the bismuth scandium sulfide BiScS3 in Pnma was studied in HSE06 with spin-orbit coupling, where its energy gap Eg from the HSE06 hybrid functional with spin–orbit interaction equals 1.89 eV, its HSE06 spin splitting at the valence band maximum equals 0.000 meV, its VBM k-linear spin-splitting strength (HSE06+SOC) equals 0.00 eV Å, its proportion of Rashba-type spin texture at the VB edge calculated with HSE06 equals 0.00 %, its conduction-band-edge spin splitting calculated with HSE06 equals 0.000 meV and its linear spin-splitting coefficient at the conduction band minimum (HSE06) equals 0.00 eV Å.